First-principles data

rhombohedral AlBNAs (space group R3m, rhombohedral), -0.75% biaxial strain in the (0001) plane by PBEsol => volume 12.2 Å³ per atom